Calculated properties

Formula & Case & Method & Remark & Result \\
\hline
the reaction CCHC(C)O* → CCC(C)O* + H* on Mo(321) & - & r2SCAN+rVV10//rev-vdW-DF2 & the same calculation in rev-vdW-DF2 missed its lab check & activation barrier from the adsorbed reactant 0.91 eV \\
reaction Ru(EtCp)(dmpd)* → Ru(CH3C(CH)CHC(CH2)CH3)(EtCp)* + H* on Ru(10-15) & dmpd: 2,4-dimethylpentadienyl & r2SCAN+rVV10//rev-vdW-DF2 & the same calculation in rev-vdW-DF2 missed its lab check & activation barrier from the adsorbed reactant 0.36 eV; energy of the transition state relative to the gas-phase reactant -4.34 eV \\